- GeSb2SeTe3, sheet: GGA-PBEsol (remark: doubtful) E$_{vac}$ − E$_{VBM}$ 4.96 eV
- BiSnSbSe$_4$ (space group R3m), two-dimensional crystal, 1-layer: rev-vdW-DF2 (remark: doubtful) E$_{vac}$ − E$_{VBM}$ 5.73 eV
- GaSe, sheet, under -1% of biaxial strain in its plane: HSEsol E$_{vac}$ − E$_{VBM}$ 6.52 eV
- (001)-oriented thenardite-type silver sulfate surface, 9.2 Å slab: GGA-PBE E$_{vac}$ − E$_{VBM}$ 6.40 eV